Zr₅Al₂SiN [Cc, no. 9] by r2SCAN => formation energy -0.9 eV/atom